Computed values

compound	case	functional	remark	result
reaction Mo(CH2CHCH2)Cp(CO)2* + H* → MoCp(CO)2* + CH3CHCH2* on Mo(321)	-	rev-vdW-DF2	this method missed its lab check; an adsorbate's ring lies on the surface, and has nearly left its metal; the saddle is only one stage's, and another may be higher; the barrier may be far too high, as the path may not begin at the reactant's lowest pose; DFT didn't follow the whole path	activation barrier from the separately adsorbed reactants 1.42 eV
transition state for the gas-phase protolysis reaction Nb(CH3)3Cl2 + HCOOH → Nb(HCOO)(CH3)2Cl2 + CH4	singlet-state reaction	ωB97X-D3(BJ)	-	magnitude of the imaginary frequency 879 cm-1; total Hirshfeld charge on the first reactant's atoms -0.02 e
the gas-phase dissociative ionization e⁻ + GeCl3(hfac) → GeCl2(hfac) + Cl⁺ + 2 e⁻	hfac: hexafluoroacetylacetonato	B2GP-PLYP-D3(BJ)//ωB97X-D3(BJ)	not checked against measurements	thermochemical threshold energy at 0 K 15.84 eV
interstitial H near the interface of amorphous Al2O3 on ZnO(11-20)	1.9 Å from interface 1 in a-Al2O3, bonded to 1 O for q = +1 and to 1 Al for q = -1	TASK	one site in one model; a metastable level in HSE06; the same calculation in HSE06 missed its lab check	transition level above valence band of ZnO (0/-1) 0.62 eV